Crystal, Space group, Case, Method, Result
tetragonal antimony oxybromide, P4/nmm, -, r²SCAN+D3(BJ), strong-absorption onset (α = 10 μm⁻¹) 3.260 eV; 589 nm reflectivity 23.69 %; refractive index n (λ = 589 nm) 2.897; 589 nm extinction coefficient 0.000; refractive index n (λ = 193 nm) 1.540; 193 nm extinction coefficient 2.157
hexagonal lanthanum oxysulfide, -, +4.5% (0001) biaxial strain, B3PW91, calculated direct band gap 5.151 eV